DFT results

With r²SCAN on HSE06 geometries, we obtain for a complex of a Mg substitutional on Al and H in an interstitial position in sapphire (aluminum oxide) (charge +2, spin 1, about C1 symmetry, nucleus: Al with 6 O at 1.83 to 2.01 Å, 1.99 Å from the atom with the most spin) a quadrupole coupling eQVzz/h of ²⁷Al of 5.11 MHz and a net spin on the atom (in its Voronoi cell) of -0.011 electrons.